| compound | space group | system | method | average DOS within approximately ±0.4 eV of the Fermi level [states/eV per atom] |
|---|---|---|---|---|
| SnHfSe2Te2 | #156 | - | LDA | 0.256 |
| ZrNb2MoN4 | P3m1 | neutral N interstitial, 32-atom cell | AM05 | 0.330 |